Computed values

| crystal | space group | case | theory | remark | result |
|---|---|---|---|---|---|
| cubic AlB$_{3}$N$_{4}$ | P$\bar{4}$3m, No. 215 | +3% strain along [111], no Poisson relaxation | PET-OMAD-S (machine-learned potential) | - | energy relative to the unstrained cell 12.21 meV/atom; uniaxial stress, positive in tension 18.22 GPa |
| TaGaSeCl4 | C2 | -3% uniaxial strain along [100], other dimensions held | DFT-LDA | - | theoretical smallest direct gap 1.714 eV |
| rhombohedral WRu$_{3}$Si$_{4}$ | R3, No. 146 | - | DFT-LDA | - | volume 13 Å³ per atom |
| monoclinic CsRbH$_{4}$P$_{2}$ | Pm, No. 6 | - | DFT (PBEsol) | - | shear modulus (Hill average) 5.14 GPa; Young's modulus (Hill average) 13.27 GPa; Poisson's ratio (Hill average) 0.292; longitudinal speed of sound in a polycrystal 2.641 km/s; transverse speed of sound in a polycrystal 1.431 km/s |
| orthorhombic Ga$_{5}$N$_{3}$O$_{3}$ | Pmm2, No. 25 | - | HSE06 hybrid DFT | - | hole mass (harmonic mean over directions) 0.720 m_e; shear modulus (Hill average) 54.38 GPa; Young's modulus (Hill average) 141.9 GPa; highest zone-centre vibration of the computed cell 876.9 cm⁻¹; Poisson's ratio (Hill average) 0.305; longitudinal speed of sound in a polycrystal 6.024 km/s |
| YSbSe | I4/mmm | - | HSE06 hybrid DFT | - | volume 25 Å³ per atom |
| trigonal Na$_{2}$SnSTe$_{2}$ | P3m1, No. 156 | - | r2SCAN meta-GGA | - | volume 28 Å³ per atom |
| rhombohedral Mg$_{2}$Cd$_{2}$HgTe$_{5}$ | R3m, No. 160 | ε$_{biax}$ = -1.2% in the (0001) plane | DFT (PBEsol) | - | lowest optical phonon at the zone centre (negative if imaginary) 17.36 cm⁻¹ |
| Hf2ZrVN4 | P3m1 | - | mBEEF | - | density of states within about 0.2 eV of the Fermi level 0.468 states/eV per atom |
| trigonal NbWC | P3m1, No. 156 | - | PET-MAD-S 1.6 (machine-learned potential) | - | shear modulus (Hill average) 109.9 GPa; Young's modulus (Hill average) 289.1 GPa; elastic constant C11 425.1 GPa; elastic constant C12 161.6 GPa; elastic constant C13 182.0 GPa; elastic constant C33 446.6 GPa |
| orthorhombic SnSiO$_{4}$ | P222$_{1}$, No. 17 | - | rigid-ion Morse (force field) | without LO-TO splitting | highest zone-center phonon 1031 cm⁻¹ |
| trigonal LaY$_{2}$NC$_{2}$ | P$\bar{3}$m1, No. 164 | - | HSE06 hybrid DFT | - | volume 17 Å³ per atom |
| TiSi3C4 | P3m1 | +2.4% uniaxial strain along [1-100], other dimensions held | M08-HX | - | theoretical band gap 3.7 eV |
| tetragonal AlZr$_{2}$Au$_{3}$ | P4/mmm, No. 123 | - | r2SCAN-L | doubtful | density of states within about 0.2 eV of the Fermi level 0.771 states/eV per atom |
| orthorhombic Cs$_{2}$HgBr | Cmcm, No. 63 | - | HSE06 hybrid DFT | - | theoretical band gap 0.0 eV |
| trigonal BaSrAg$_{2}$P$_{2}$ | P$\bar{3}$m1, No. 164 | - | PBEsol+SOC | - | shear modulus (Hill average) 37.89 GPa; Young's modulus (Hill average) 94.30 GPa; elastic constant C11 135.9 GPa; elastic constant C12 43.43 GPa; elastic constant C13 34.80 GPa; elastic constant C33 77.97 GPa |
| tetragonal Ti$_{3}$Mo$_{2}$Pt | P4/mmm, No. 123 | at 4 GPa | HSE06 hybrid DFT | - | theoretical band gap 0.0 eV |
| orthorhombic LuAl$_{2}$N$_{3}$ | Imm2, No. 44 | - | r2SCAN+rVV10 | - | formation energy -1.6 eV per atom |
| LiVO3 | Cm | - | DFT (PBEsol) | - | bulk modulus 46 GPa |
| tetragonal TaMoSi$_{2}$As$_{2}$ | P4mm, No. 99 | - | HISS | - | theoretical band gap 0.0 eV |
| orthorhombic Al$_{5}$N$_{4}$P | Imm2, No. 44 | - | HSE06 hybrid DFT | - | volume 12 Å³ per atom |
| cubic FeSi | Pm$\bar{3}$m, No. 221 | ε$_{biax}$ = +1% in the (110) plane | DFT (PBEsol) | - | energy relative to the unstrained cell 2.624 meV/atom; mean in-plane stress, positive in tension 4.093 GPa |
| TaCr2 | Fd-3m | +1.5% biaxial strain in the (111) plane | DFT (PBEsol) | - | density of states within about 0.2 eV of the Fermi level 1.013 states/eV per atom; energy relative to the unstrained cell 6.654 meV/atom; mean in-plane stress, positive in tension 5.293 GPa |
| orthorhombic GaAl$_{3}$Sb$_{4}$ | Pmm2, No. 25 | - | HSE06 hybrid DFT | - | volume 29 Å³ per atom |